First-principles data

Calculations on tricarbonyl(trimethylenemethane)ruthenium adsorbed on a full inhibitor layer of butyltrihydroxysilane (bound by Si(nBu)(OH)3 → SiC4H11O3* + H*; 2.8 per nm²) on methylated amorphous SiO2 with 2.8 × 10¹⁴ Si-CH3/cm² and 1.4 × 10¹⁴ OH/cm² (SiOCH model) (1.45 nm² supercell, gas pressure 10 Pa) with transition-state theory on r²SCAN+rVV10 (remark: not checked against measurements; one patch of a glass that a learned potential made; the slab may have a lower form; with estimated vibrations) yield a common logarithm of the fraction of sites occupied by the intact molecule at equilibrium at 250 °C, disregarding reactions of -8.5. Calculations on bis(cyclopentadienyl)dimethylhafnium adsorbed on a full inhibitor layer of butanal (bound by butanal → C4H7O* + ½ H2; 4.0 per nm²) on bare W(110) (1.48 nm² cell, gas at 10 Pa) with transition-state theory on r²SCAN+rVV10 (remark: not checked against measurements; with estimated vibrations) yield a common logarithm of the fraction of sites occupied by the intact molecule at equilibrium at 250 °C, disregarding reactions of -9.8. With transition-state theory on r²SCAN+rVV10, we obtain for MoOCl4 adsorbed on a full inhibitor layer of aniline (bound by aniline → C6H6N* + ½ H2; 4.5 per nm²) on bare TiN(100) (1.78 nm² cell, gas at 10 Pa) (remark: not checked against measurements; its electronic state is in doubt; the adsorbed precursor is ionized, so this holds only at about one per cell; with estimated vibrations) a common logarithm of the fraction of sites occupied by the intact molecule at equilibrium at 400 °C, disregarding reactions of -2.8. Calculations on MoCl5 adsorbed on amorphous Al2O3 with 7.2 OH per nm² (1.11 nm² cell, gas at 10 Pa) with transition-state theory on optB88-vdW//r²SCAN+rVV10 (remark: not checked against measurements; includes a rearrangement of the surface; one patch of a glass that a learned potential made; the reference surface relaxed to a lower form; the slab has a lower form) yield a common logarithm of the fraction of sites occupied by the intact molecule at equilibrium at 250 °C, disregarding reactions of 0.0. With transition-state theory on r²SCAN+rVV10, we obtain for tetrakis(dimethylamido)hafnium adsorbed on a full inhibitor layer of 1-hexyne (bound by BuCCH → C6H9* + ½ H2; 6.3 per nm²) on bare Ru(0001) surface (1.57 nm² supercell, gas pressure 10 Pa) (remark: not checked against measurements; with estimated vibrations) a common logarithm of the fraction of sites occupied by the intact molecule at equilibrium at 250 °C, disregarding reactions of -9.9. Calculations on dimethylbis(methylcyclopentadienyl)hafnium adsorbed on a full inhibitor layer of aniline (bound by aniline + OH* → C6H6N* + H2O; 4.2 per nm²), less one molecule per cell, on amorphous HfO2 with 6.7 OH per 100 Å² of surface (1.19 nm² supercell, gas pressure 10 Pa) with transition-state theory on r²SCAN+rVV10 (remark: not checked against measurements; one patch of a glass that a learned potential made; with estimated vibrations) yield a common logarithm of the fraction of sites occupied by the intact molecule at equilibrium at 250 °C, disregarding reactions of -7.3. Calculations on phenylphosphonic acid adsorbed on bare Cu(111) surface (0.88 nm² supercell, gas pressure 10 Pa) with transition-state theory on optB88-vdW//r²SCAN+rVV10 (remark: not checked against measurements) yield a common logarithm of the fraction of sites occupied by the intact molecule at equilibrium at 250 °C, disregarding reactions of -2.5. Calculations on (benzene)(1,3-cyclohexadiene)ruthenium adsorbed on bare Mo(110) surface (1.12 nm² supercell, gas pressure 10 Pa) with transition-state theory on r²SCAN+rVV10 (remark: crowded by its periodic images; the adsorbed molecule has a nearly broken bond) yield a common logarithm of the fraction of sites occupied by the intact molecule at equilibrium at 250 °C, disregarding reactions of 0.0. Calculations on dicarbonyl(cyclopentadienyl)(ethyl)ruthenium adsorbed on a full inhibitor layer of acetic acid (bound by AcOH + NH2* → C2H3O2* + NH3; 4.3 per nm²) on a-Si3N4 surface bearing 4.3 NH2 groups and 4.3 NH groups per nm² (1.16 nm² supercell, gas pressure 10 Pa) with transition-state theory on rev-vdW-DF2//r²SCAN+rVV10 (remark: not checked against measurements; one patch of a glass that a learned potential made; the slab has a lower form; with estimated vibrations) yield a common logarithm of the fraction of sites occupied by the intact molecule at equilibrium at 250 °C, disregarding reactions of -7.9. With transition-state theory on optB88-vdW//r²SCAN+rVV10, we obtain for tetrakis(dimethylamido)hafnium adsorbed on a full inhibitor layer of aniline (bound by aniline → C6H6N* + H*; 4.5 per nm²) on clean (001) surface of C54-TiSi2 (1.57 nm² supercell, gas pressure 10 Pa) (remark: not checked against measurements; the slab has a lower form; with estimated vibrations) a common logarithm of the fraction of sites occupied by the intact molecule at equilibrium at 250 °C, disregarding reactions of -8.1. With transition-state theory on HSE06-D3(BJ)//r²SCAN+rVV10, we obtain for MoO2Cl2 adsorbed on a full inhibitor layer of (dimethylamino)trimethylsilane (bound by SiMe3(NMe2) + H* → SiC3H9* + C2H7N; 3.0 per nm²) on hydroxylated (-111) surface of monoclinic ZrO2, with 4.5 bridging OH groups per nm² (1.33 nm² supercell, gas pressure 10 Pa) (remark: not checked against measurements; with estimated vibrations) a common logarithm of the fraction of sites occupied by the intact molecule at equilibrium at 400 °C, disregarding reactions of -10.3. Calculations on acetic acid adsorbed on model native oxide of Cu: Cu2O(100), bridging OH coverage 5.6 per nm² (1.43 nm² supercell, gas pressure 10 Pa) with transition-state theory on optB88-vdW//r²SCAN+rVV10 (remark: not checked against measurements) yield a common logarithm of the fraction of sites occupied by the intact molecule at equilibrium at 250 °C, disregarding reactions of -5.1.